1. O-covered W(110) (0.50 ML, threefold sites, 2×1), surface W atom (bonded to 14 W; 3.4 Å below the surface's top heavy atom; one of 16 alike): RPBE ΔSCF on r²SCAN+rVV10 geometries (remark: its lab check passed, but had no case like this) core-level W 4f7/2 binding energy (from the Fermi level, calibrated to one measured line) 31.40 eV, core-level W 4f7/2 binding-energy shift (relative to the substrate's own line) 0.01 eV